First-principles data

Crystal & Space group & Case & Method & Result \\
\hline
ordered In₀.₂Ga₀.₂Al₀.₆Sb & Imm2 & (010) surface, 6.6 Å thick layer & DFT-r2SCAN & surface energy 0.62 J/m^2 \\
hafnium iron silicide Hf$_2$FeSi$_2$ & C2/m & - & r²SCAN+SOC & near-Fermi-level density of states (DOS, window half-width ≈ 0.4 eV) 0.497 states/eV per atom \\